We ran r²SCAN on Rb (elemental rubidium) (space group I4/mmm) and found that its ρ0λ within the basal plane is 26.42 10⁻¹⁶ Ω m², its out-of-plane (c-axis) ρλ product is 26.32 10⁻¹⁶ Ω m² and its E − E_bcc is -0.20 meV atom⁻¹.
We ran r²SCAN on Sc₂C (discandium carbide) (space group P3̄m1) and found that its ρ0λ within the basal plane is 14.99 10⁻¹⁶ Ω m² and its out-of-plane (c-axis) ρλ product is 39.67 10⁻¹⁶ Ω m².
We ran r²SCAN on rock-salt tantalum monocarbide (space group Fm3̄m) ((001)-plane biaxial strain: +1.6%, cell clamped out of plane) and found that its ρ0λ within the basal plane is 7.169 10⁻¹⁶ Ω m², its out-of-plane (c-axis) ρλ product is 7.096 10⁻¹⁶ Ω m², its E_strained − E_unstrained is 14.42 meV atom⁻¹ and its mean in-plane normal stress in the tension-positive convention is 12.55 GPa.
When fluorite-type AuGa₂ (uniaxial strain ε = -1.5% along [001]) is calculated with r²SCAN, the ρ0λ within the basal plane is 10.42 10⁻¹⁶ Ω m², the out-of-plane (c-axis) ρλ product is 11.23 10⁻¹⁶ Ω m², the E_strained − E_unstrained is 0.573 meV atom⁻¹ and the tension-positive uniaxial stress is -0.725 GPa.
We ran LDA (VWN) on CuIr (space group P6̄m2) and found that its ρ0λ within the basal plane is 5.886 10⁻¹⁶ Ω m² and its out-of-plane (c-axis) ρλ product is 7.806 10⁻¹⁶ Ω m².
We ran PBEsol on PdTe₂ (palladium ditelluride) (space group P3̄m1) (biaxially strained by +0.8% in the (0001) plane) and found that its ρ0λ within the basal plane is 11.65 10⁻¹⁶ Ω m², its out-of-plane (c-axis) ρλ product is 14.22 10⁻¹⁶ Ω m², its E_strained − E_unstrained is 1.192 meV atom⁻¹ and its mean in-plane normal stress in the tension-positive convention is 1.000 GPa.
We ran PBEsol on tetragonal lanthanum carbide and found that its ρ0λ within the basal plane is 14.13 10⁻¹⁶ Ω m² and its out-of-plane (c-axis) ρλ product is 9.428 10⁻¹⁶ Ω m².
We ran r²SCAN on delta-AuSn (space group P6₃/mmc) and found that its ρ0λ within the basal plane is 10.48 10⁻¹⁶ Ω m² and its out-of-plane (c-axis) ρλ product is 12.05 10⁻¹⁶ Ω m².
When LaPd2 (space group P6/mmm) (on the lattice of LaCu2) is calculated with r²SCAN, the ρ0λ within the basal plane is 13.38 10⁻¹⁶ Ω m² and the out-of-plane (c-axis) ρλ product is 15.91 10⁻¹⁶ Ω m².
We ran PBEsol on fluorite-type niobium dihydride (uniaxial strain ε = -1.2% along [001]) and found that its ρ0λ within the basal plane is 7.810 10⁻¹⁶ Ω m², its out-of-plane (c-axis) ρλ product is 8.399 10⁻¹⁶ Ω m², its E_strained − E_unstrained is 0.666 meV atom⁻¹ and its tension-positive uniaxial stress is -2.322 GPa.
We ran r²SCAN on C₃HfTa₂ (space group P3̄m1) and found that its ρ0λ within the basal plane is 10.44 10⁻¹⁶ Ω m², its out-of-plane (c-axis) ρλ product is 12.08 10⁻¹⁶ Ω m², its isotropic Poisson ratio (VRH) is 0.203, its longitudinal sound speed in the polycrystalline material is 6.643 km s⁻¹, its shear sound speed (polycrystalline) is 4.056 km s⁻¹ and its Debye temperature (elastic) is 590.6 K.
When C₃TaTiW (space group I4mm) is calculated with PBEsol, the ρ0λ within the basal plane is 7.421 10⁻¹⁶ Ω m², the out-of-plane (c-axis) ρλ product is 20.44 10⁻¹⁶ Ω m², the isotropic Poisson ratio (VRH) is 0.230, the longitudinal sound speed in the polycrystalline material is 7.208 km s⁻¹, the shear sound speed (polycrystalline) is 4.267 km s⁻¹ and the Debye temperature (elastic) is 645.4 K.